r²SCAN ΔSCF on r²SCAN+rVV10 geometries gives a C atom (in C4H12NSi; bonded to 2 H, N and C; one of 2 alike) of the adsorbed product of the step O-H* + SiH2(NEt2)2 → O-SiH2(NEt2)* + HNEt2 on Si(100)-2×1 surface saturated with H–Si–Si–OH dimers, all oriented the same way within a row (coverage 0.85 × 10¹⁴ cm⁻²) (remark: its lab check passed, but had no case like this; the surface is metastable, as it has a lower form; the product may have lower forms) a binding energy E_b of the carbon 1s level with respect to the vacuum level of the surface without adsorbates (calibrated to one measured line) of 290.60 eV.

HSE06 hybrid DFT gives the C interstitial near the SiO2/4H-SiC(11-20) interface (6.3 Å from interface 2 inside 4H-SiC, 1 C + 2 Si bonds in charge state +2, 1 C + 3 Si in charge state -2) (remark: one site in one model; this method missed its lab check) a (+2/+1) charge transition level above the VBM of 4H-SiC of 0.90 eV, a +2/+1 transition level below the CBM of 4H-SiC of 2.23 eV, a +2/+1 CTL referenced to the VBM of amorphous SiO2 of 3.04 eV, a trap depth below the conduction band of amorphous SiO2, +2/+1 transition of 4.44 eV, a (+1/0) charge transition level above the VBM of 4H-SiC of 1.60 eV and a +1/0 transition level below the CBM of 4H-SiC of 1.53 eV.

rev-vdW-DF2 gives an ordered monolayer of the carboxylic acid C3H6O2 (R-COOH → RCOO* + ½ H2, R = ethyl) on pristine Ta(110) (Γ = 5.21 molecules nm⁻², 2/cell) (remark: not checked against measurements; a carboxylate has bent over, and binds through its carbon too) an energy of reaction per attached molecule starting from the unfunctionalised substrate and the gas (negative if downhill) of -3.29 eV and a reaction energy per unit area relative to the uncoated surface and gas-phase molecules (negative = favorable) of -17.2 eV/nm².

ωB97M-V/SMD//B3LYP-D4 gives the aqueous Si-O bond cleavage by F⁻ in the silylated oxide or low-k film cluster model Si(CH2CH2CF3)(CH3)2-OSiH3 (3 added explicit waters, c(etchant) = 1 mol/L, along the associative path) (remark: this method missed its lab check) a Gibbs energy change ΔG for forming the prereaction complex from the separated reactants at 25 °C of 37.2 kJ mol⁻¹, a Gibbs free energy of the first transition state (Si-F bond formation) relative to the separated reactants at 25 °C of 85.1 kJ mol⁻¹, a relative Gibbs energy of the intermediate adduct (25 °C, separated reactants taken as zero) of 75.5 kJ mol⁻¹, a Gibbs energy at 25 °C of the second transition state, where the silicon–oxygen bond breaks, referenced to infinitely separated reactants of 80.7 kJ mol⁻¹ and a relative free energy of the product complex (PC) at 25 °C, with the sum of the isolated reactants set to zero of 56.6 kJ mol⁻¹.